- Sc2AlN3 (I4/mmm, #139), (001)-oriented surface, slab thickness = 6.5 Å: PW91 electron affinity 2.26 eV
- WSSe (P-3m1, #164), 2D slab, 2-layer-thick film: HSEsol electron affinity 4.21 eV